Task: estimate the r2SCAN meta-GGA result for ScCoSb (F-43m).
Answer: largest spin moment within a sphere 0.92 μB

Q: What does r2SCAN+rVV10 give for K2LiCdBr5 (Cmc21)?
A: The electron density of states mass is 0.42 m_e, the effective density of conduction states at 300 K is 6.8e+18 per cm³, the distance to the next conduction band is 0.48 eV, the hole mass is 3.9 m_e, the hole density of states mass is 5.8 m_e and the effective density of valence states at 300 K is 3.5e+20 per cm³.